the gas-phase protolysis WCl6 + HN(CH3)2 → W(N(CH3)2)Cl5 + HCl by PW6B95-D3(BJ)//ωB97X-D3(BJ) (remark: the same calculation in ωB97M-V missed its lab check on activation energies) -> activation enthalpy at 298 K relative to the separated reactants on the singlet surface 71.3 kJ/mol
β-Si3N4(0001) termination carrying 6.0 NH2 + 6.0 NH per nm², N atom (in C6H18N3Ti; bonded to 2 C and Ti; one of 3 alike) of the adsorbed product of the step N-H* + Ti(NMe2)4 → N-Ti(NMe2)3* + HNMe2, surface coverage 0.67 nm⁻² by r2SCAN+rVV10 (remark: the product may have lower forms) -> N-C bond distance 1.44 Å, N-Ti bond distance 1.91 Å, height above the topmost non-hydrogen atom of the adsorbate-free surface 2.8 Å
amorphous In-Ga-Zn oxide (In:Ga:Zn = 1:1:2), 10 O atoms (those within 4 Å of the defect) at interstitial H (charge -1; as H on metal; nearest metals Zn at 1.6 Å, Zn at 1.9 Å, Zn at 2.6 Å, Ga at 2.8 Å and Zn at 3.2 Å) by r2SCAN (remark: not checked against measurements; a learned potential made the glass; usually not the lowest form at this charge; without the cell's charged background, about 0.2 eV higher per unit of positive charge) -> average initial-state O 1s BE shift vs. the same atoms in the defect-free cell -0.10 eV
H_i in a-InGaZnO4, charge +1 (hydroxyl), O–Ga bond length 1.86 Å, O–Zn 2.04 and 2.48 Å, H to next O 1.76 Å by r2SCAN (remark: a learned potential made the glass; this method's wavenumbers just missed their lab check) -> harmonic O-H stretching frequency 3307 1/cm, O-H bond length 0.985 Å, QTAIM charge of H 0.62 e
gas-phase reaction InH2(OMe) → InH2 + OMe by ωB97M-V//PBE0-D3(BJ) (remark: not checked against measurements) -> bond dissociation energy at 298 K (as an enthalpy) 322.6 kJ/mol, Δ_rG (298 K, 1 bar) 278 kJ/mol, Δ_rG (500 K, 1 bar) 247 kJ/mol, Δ_rG (700 K, 1 bar) 217 kJ/mol
α-cristobalite SiO2(101) slab with single (Q3) silanols at a coverage of 4.9 nm⁻², Ga atom (bonded to 3 F, and to O of the surface) of intact adsorbed GaF3, surface coverage 0.61 nm⁻² by PBEsol ΔSCF on r2SCAN+rVV10 geometries (remark: not checked against measurements) -> Ga 2p3/2 CLS relative to Ga coordinated to 3 F in an isolated GaF3 molecule -2.26 eV
gaseous MnCp, name: (cyclopentadienyl)manganese by binary-encounter-Bethe (BEB) theory on Hartree-Fock orbitals with an ωB97M-V threshold (remark: not checked against measurements; Hartree-Fock's electronic state may differ from DFT's) -> Maxwellian electron-impact ionization rate coefficient at T_e = 2 eV 1.4e-15 m³/s, Maxwellian electron-impact ionization rate coefficient at T_e = 3 eV 7e-15 m³/s, Maxwellian electron-impact ionization rate coefficient at T_e = 5 eV 3.1e-14 m³/s, Maxwellian electron-impact ionization rate coefficient at T_e = 10 eV 1.2e-13 m³/s
the reaction CH2NH2* → CHNH2* + H* on Ni(111) by RPBE//rev-vdW-DF2 -> reaction barrier measured from the adsorbed reactant 0.74 eV
Sr-substituted m-phase ZrO2 (P21/c) with a Sr cation fraction of 3.12% and a compensating O-vacancy fraction of 1.56%, polar-phase (111) in-plane lattice, ε_∥ = +2%, this phase in its lowest-energy epitaxial orientation, single quasirandom Zr31SrO63 supercell by r2SCAN+rVV10 -> V per cation 34.20 Å³, (σ_xx + σ_yy)/2 with z along the plane normal, tensile positive -1.7 GPa
non-crystalline In-Ga oxide of metal composition In:Ga = 1:1, In atom (bonded to 6 O at 2.03 to 2.41 Å), defect-free quenched configuration #4 by LAK on r2SCAN geometries (remark: such values missed their lab check, which had only other elements; a learned potential made the glass) -> quadrupole coupling constant C_Q of ¹¹⁵In -393 MHz
the gas-phase dissociation Nb(NtBu)Br⁺ → NbBr⁺ + NtBu by ωB97M-V//ωB97X-D3(BJ) (remark: not checked against measurements) -> dissociation energy (T = 0 K) 5.64 eV
O2 interstitial in amorphous In-Zn oxide with a cation ratio of In:Zn = 5:1, site next to a void, relaxing at q = 0 to triplet O2 with no O–metal bonds, Fermi level at the CBM, referenced to gas-phase O2 by DD-PBE0 (remark: a learned potential made the glass; not checked against measurements, and a related check on crystals missed; without dispersion; one site in one model; includes a lasting rearrangement of the glass) -> E^f (q = -1) 0.49 eV
pair of neutral Pd and Os atoms in vacuum, lowest-lying state found, unrestricted orbitals by scalar-relativistic r2SCAN -> N↑ − N↓ at 0.4 Å separation 4, N↑ − N↓ at 0.5 Å separation 2, N↑ − N↓ at 0.6 Å separation 4, N↑ − N↓ at 0.8 Å separation 2, N↑ − N↓ at 0.9 Å separation 2, N↑ − N↓ at 1 Å separation 2
bare W(110) slab, H2 adsorbed on a full inhibitor layer of butanethiol (bound by BuSH → C4H9* + S* + ½ H2; 2.7 per nm²), lateral cell area 1.48 nm², under 10 Pa of gas by transition-state theory on optB88-vdW//r2SCAN+rVV10 (remark: r2SCAN+rVV10 missed its lab check on layers' densities and losses) -> lg θ_eq for molecular adsorption at 250 °C, with no reactions considered -6.7
dissociative electron attachment to gas-phase TaCl5 yielding TaCl4⁻ + Cl by PBE0-D3(BJ)//ωB97X-D3(BJ) (remark: not checked against measurements; a ground state's spin is unsure) -> 0 K thermochemical limit for the reaction 1.84 eV
In-Ga-Zn oxide (amorphous, 1:3:6 metal atomic ratio), Zn atom (bonded to 4 O; 2.40 Å from the defect) at interstitial H (charge -1; as a hydroxyl; nearest metals Zn at 2.4 Å, Zn at 2.4 Å, In at 2.6 Å, Zn at 2.7 Å and Zn at 2.7 Å) by LAK on r2SCAN geometries (remark: such values missed their lab check; a learned potential made the glass; metals trap two of the electrons, and in HSE06 such forms are almost never as stable as charge +1) -> ⁶⁷Zn quadrupolar coupling constant C_Q 25.5 MHz
tBuOH adsorbed on hydroxylated α-Al2O3(0001), with 15.3 bridging OH per nm², not dissociated, surface concentration 0.73E14 cm-2 by rev-vdW-DF2//r2SCAN+rVV10 (remark: not checked against measurements) -> adsorbate binding energy E_b (more negative = stronger binding) -0.80 eV
bare GaAs(110), surface As atom (bonded to 3 Ga, and to Mo of the adsorbate; 0.3 Å below the adsorbate-free surface's top heavy atom) beside the adsorbed product of the step MoO2Cl2 → MoO2Cl* + Cl*, coverage 0.74 per nm² by PBEsol ΔSCF on r2SCAN+rVV10 geometries (remark: its lab check passed, but had no case like this; the product may have lower forms) -> As 3d5/2 binding energy shift relative to the substrate peak 0.45 eV
pair of neutral Be and Al atoms in vacuum, μ < 0 if Al is δ−, lowest-energy electronic solution found by scalar-relativistic r2SCAN -> μ(R = 0.25 Å) -1.39 D, μ(R = 0.3 Å) -1.03 D, μ(R = 0.35 Å) -0.62 D, μ(R = 0.4 Å) -0.35 D, μ(R = 0.45 Å) -0.10 D, μ(R = 0.5 Å) 0.08 D
the gas-phase dissociation AlF3(NHMe2) → AlF3 + HNMe2 by PBE0-D3(BJ)//ωB97X-D3(BJ) (remark: not checked against measurements) -> BDE(0 K) 1.92 eV
substitutional Cl at the O site in a-InGaZnO with In:Ga:Zn = 3:2:1, Fermi level at the conduction-band minimum, relative to ½Cl2 and ½O2 by HSE06 (remark: a learned potential made the glass; not checked against measurements) -> formation energy standard deviation among defect sites, charge +1 0.63 eV
the aqueous cleavage of the Si-N bond of Si(NH2)-NH at a corner of the cage Si4(NH)6, whose other corners bear H (a cluster model of silicon nitride) by OH⁻, 3 further explicit waters, etchant at 1 mol/L, associative path by ωB97M-V/C-PCM//B3LYP-D4 (remark: this method missed its lab check; ωB97M-V's Si-N barriers are far below those from measured etch rates) -> largest free energy barrier at 25 °C measured from the reactants or any preceding minimum 53.7 kJ/mol, log10 of the reaction rate per bond in 1/s from the Eyring equation at 25 °C with 1 M etchant 3.4
pair of neutral P and Te atoms in vacuum, lowest state found, impact parameter b = 0, vs. E_cm by scalar-relativistic r2SCAN (remark: not checked against measurements) -> distance of closest approach at 1000 eV 0.570 Å, distance of closest approach at 3000 eV 0.3828 Å
Pd (111) surface, no adsorbates, etch step CF4(g) → CF3 (on 1 Pd) + F (on 3 Pd) (CF4 breaking its C-F bond), cell area 1.05 nm² by r2SCAN+rVV10 (remark: not checked against measurements; r2SCAN+rVV10's magnetism here may be an artefact) -> adsorption energy before reaction (negative if bound) -0.27 eV, reaction energy from the separated reactants to the product 0.02 eV